Ba3TlBr (P21/m) / r2SCAN+rVV10 / Ba RMS displacement per axis at 0 K: 0.048 angstrom / Tl RMS displacement per axis at 0 K: 0.044 angstrom / Br RMS displacement per axis at 0 K: 0.054 angstrom
ordered Hf0.5Zr0.5O2 (P21/c), holes / r2SCAN + spin-orbit coupling / maximum power factor per unit relaxation time (PF/τ) at 300 K: 5.8 ×10¹⁰ W/(m K² s) / maximum power factor per unit relaxation time (PF/τ) at 600 K: 16 ×10¹⁰ W/(m K² s) / maximum power factor per unit relaxation time (PF/τ) at 900 K: 28 ×10¹⁰ W/(m K² s)
LiBa4CuO4(CO3)2 (I-42m) / r2SCAN / Li RMS displacement per axis at 0 K: 0.112 angstrom / Ba RMS displacement per axis at 0 K: 0.037 angstrom / Cu RMS displacement per axis at 0 K: 0.038 angstrom / C RMS displacement per axis at 0 K: 0.054 angstrom / O RMS displacement per axis at 0 K: 0.066 angstrom
MgBeSe2 (I-42d), electrons / r2SCAN + spin-orbit coupling / thermopower at 300 K for a doping level of 1e+18 cm⁻³: -372 uV/K / thermopower at 300 K for a doping level of 1e+19 cm⁻³: -185 uV/K / thermopower at 300 K for a doping level of 1e+20 cm⁻³: -55 uV/K